Computed values

At the r2SCAN ΔSCF on r2SCAN+rVV10 geometries level, a surface O atom (bonded to 3 Hf, and to Si of the adsorbate; 1.3 Å below the adsorbate-free surface's top heavy atom) beside intact adsorbed trisilylamine on OH-terminated m-HfO2(-111) (terminal OH: 2.3 nm⁻², bridging OH: 2.3 nm⁻²) (surface coverage 0.76 nm⁻²) (remark: its lab check passed, but had no case like this) shows a core-level O 1s binding energy (from the vacuum level of the adsorbate-free surface, calibrated to one measured line) of 535.50 eV, a core-level O 1s binding-energy shift (relative to the substrate's own line) of 0.29 eV, an initial-state part of the O 1s shift (relative to the substrate's own line) of 0.02 eV and a final-state (screening) part of the O 1s shift (relative to the substrate's own line) of 0.27 eV.